Computed values

otherwise H-covered Si(001)-2×1 with rebonded SB steps, reaction Br* + H* → HBr(g) (recombinative desorption) at two neighbouring rebonded atoms at a step's foot (Si-Br and Si-H), 4.73 nm² cell by r²SCAN+rVV10 => zero-point correction to the reaction energy (to the separated products) -0.08 eV
non-crystalline SiO2 with 4.1 surface OH per nm², reaction O-H* + O-Mo(NtBu)2(NMe2)* → (O)2Mo(NtBu)2* + HNMe2 (later ligand exchange; following O-H* + Mo(NtBu)2(NMe2)2 → O-Mo(NtBu)2(NMe2)* + HNMe2; the grafted Mo is bonded to one O of the surface), 1.45 nm² supercell by r²SCAN+rVV10 (remark: may be largely strain; one patch of a glass that a learned potential made) => zero-point correction to the reaction energy (to the separated products) -0.03 eV
clean m-HfO2(-111), ligand transfer O* + SOCl2 → O-SOCl* + Cl*, which hands Cl to a top Hf atom (originally bonded to 6 O), 1.31 nm² supercell by r²SCAN+rVV10 (remark: the ligand ends on another atom) => zero-point correction to the reaction energy (from the separated reactants to the product) 0.06 eV
otherwise clean Si(001)-(2×1) with one Ge substituent in the nearest equivalent top site unbonded to the site, reaction Cl* + H* → HCl(g) (recombinative desorption) at neighbouring atoms of two dimers in one row (Si-Cl and Si-H), 2.36 nm² supercell by r²SCAN+rVV10 => zero-point correction to the reaction energy (to the separated products) -0.09 eV